Computed values

Crystal & Symmetry & Method & Field gradient Vzz (Rh) [×10²¹ V/m²] & Field gradient's asymmetry (Rh) & Field gradient Vzz (Si) [×10²¹ V/m²] & Field gradient's asymmetry (Si) \\
\hline
NdRh3Si2 & P6/mmm & DFT (r2SCAN) & 3.45 & 0.25 & -3.58 & 0.00 \\